Formula & Case & Functional & Remark & Result \\
\hline
clean Ru(10-10) & reaction Ru(EtCp)2 → Ru(EtCp)* + EtCp* (Ru(EtCp)2 = bis(ethylcyclopentadienyl)ruthenium), A = 0.92 nm² per cell & optB88-vdW//r2SCAN+rVV10 & r2SCAN+rVV10 missed its lab check on barriers; a higher saddle may lie on the way; crowded by its periodic images; its electronic state is in doubt; r2SCAN+rVV10's magnetism here may be an artefact; the saddle may be that of another motion & ΔE$_{TS}$ (vs. separated reactants) -2.76 eV \\
bare TiN(100) & reaction Mo(CO)6 → Mo(CO)5* + CO* at a full inhibitor layer of trimethoxy(propyl)silane (bound by Si(nPr)(OMe)3 → SiC5H13O2* + CH3O*; 1.7 per nm²), 1.78 nm² cell & rev-vdW-DF2//r2SCAN+rVV10 & not checked against measurements; an unconfirmed saddle & ΔE$_{TS}$ (vs. separated reactants) 0.46 eV; barrier height measured from the adsorbed state 0.87 eV; E$_{TS}$(inhibited) − E$_{TS}$(uninhibited), each at its best site 1.03 eV \\
amorphous SiO$_{2}$ surface with an OH density of 4.1 nm⁻² & reaction O-H* + MoCl5 → O-MoCl4* + HCl at a full inhibitor layer of octylphosphonic acid (bound by OctPO3H2 + OH* → PC8H18O3* + H2O; 4.1 per nm²), less one molecule per cell,, A = 1.45 nm² per cell & optB88-vdW//r2SCAN+rVV10 & not checked against measurements; an unconfirmed saddle; one patch of a glass that a learned potential made; the reference layer relaxed to a lower form; the slab has a lower form & ΔE$_{TS}$ (vs. separated reactants) 0.32 eV; barrier height measured from the adsorbed state 1.25 eV; E$_{TS}$(inhibited) − E$_{TS}$(uninhibited), each at its best site 0.95 eV \\
a-Si$_{3}$N$_{4}$ with an areal density of 4.3 per nm² for NH$_{2}$ and 4.3 per nm² for NH & reaction N-H* + Mn(EtCp)2 → N-Mn(EtCp)* + EtCpH (Mn(EtCp)2 = bis(ethylcyclopentadienyl)manganese), A = 1.16 nm² per cell & HSE06-D3(BJ)//r2SCAN+rVV10 & r2SCAN+rVV10 missed its lab check on barriers; its edge-sharing tetrahedra may be unusually reactive; one patch of a glass that a learned potential made; the gas's spin state is unsure; the slab has a lower form & ΔE$_{TS}$ (vs. separated reactants) -0.81 eV \\
clean W(110) & reaction [C4H9S]* + Hf(OiPr)4 → OiPr* + [C4H9S]Hf(OiPr)3 (Hf(OiPr)4 = tetraisopropoxohafnium) at a full inhibitor layer of butanethiol (bound by BuSH → C4H9S* + ½ H2; 6.1 per nm²), less one molecule per cell,, A = 1.48 nm² per cell & r2SCAN+rVV10 & not checked against measurements; from a constrained structure, not a true saddle; the reference layer relaxed to a lower form & ΔE$_{TS}$ (vs. separated reactants) 6.02 eV; barrier height measured from the adsorbed state 6.77 eV \\
clean Cu(111) & reaction [C6H5N]H* + Al(iBu)3 → [C6H5N]Al(iBu)2* + isobutane (Al(iBu)3 = triisobutylaluminium) at a full inhibitor layer of aniline (bound by aniline → C6H6N* + ½ H2; 5.4 per nm²), A = 1.48 nm² per cell & rev-vdW-DF2//r2SCAN+rVV10 & not checked against measurements; a lower path may exist; from a constrained structure, not a true saddle & ΔE$_{TS}$ (vs. separated reactants) 6.01 eV; barrier height measured from the adsorbed state 6.64 eV \\
amorphous HfO$_{2}$ surface with an OH density of 6.7 nm⁻² & reaction [C4H9S]* + GaMe3 → Me* + [C4H9S]GaMe2 (GaMe3 = trimethylgallium) at a full inhibitor layer of butanethiol (bound by BuSH + OH* → C4H9S* + H2O; 3.3 per nm²), A = 1.19 nm² per cell & rev-vdW-DF2//r2SCAN+rVV10 & not checked against measurements; from a constrained structure, not a true saddle; one patch of a glass that a learned potential made; the products lie above the transition state & ΔE$_{TS}$ (vs. separated reactants) 0.36 eV \\